DFT results

- Y₄LaAs₅ (C2/m): BLYP density of states within about 0.2 eV of the Fermi energy 0.095 states/eV per atom
- perovskite-type cadmium metagermanate, Si atom occupying a Ge lattice site, substitution level 1/8: HSE06 substitutional energy -2.6 eV
- CuPd₈, film, in (110) orientation,, roughly 12 Å in thickness, a {100} face of the cubic parent, outermost palladium substituted with platinum: HSE06 calculated bandgap 0.0 eV
- B1 chromium mononitride(001) slab, slab thickness = 6.1 Å: PBEsol+SOC (remark: not the ground state; doubtful: it includes the strain energy of another functional's geometry) specific surface energy 1.5 J/m²
- NbSr₂N₃(001) slab (C2/c), slab thickness = 12.5 Å: sX-LDA calculated minimum direct band gap 2.400 eV
- beta-lead(IV) oxide, Rh atom occupying a Pb lattice site, substitution level 1/8: HISS (remark: doubtful) total spin moment ms of the cell 1 Bohr magnetons
- TiCu₂Li₂S₄(001) slab (I-42m), slab thickness = 16.8 Å: HISS calculated minimum direct band gap 3.301 eV
- PtRh₂(101) slab (I4/mmm), slab thickness = 10.5 Å: PET-OMAD-S (machine-learned potential) specific surface energy 2.4 J/m²
- HfCu2 (P6/mmm), (10-11) surface, 15.6 Å film: HSEsol (remark: doubtful: it includes the strain energy of another functional's geometry) specific surface energy 1.9 J/m²
- ordered Fe₃Al₀.₅In₁.₅Si₃ (P1): SevenNet-0 (machine-learned potential) average volume per atom 14 Å^3/atom
- Cd₂Rb₂OSe₂(010) slab (C2/m), slab thickness = 8.5 Å: HSE06 calculated minimum direct band gap 2.382 eV
- In₄Ag₁₅Au (P4/mmm), neutral antisite Au on the In sublattice (site 1 of 2), simulation box of 40 atoms: r2SCAN average outward displacement of the defect's nearest neighbors -0.021 Å, max. displacement of host atoms 0.044 Å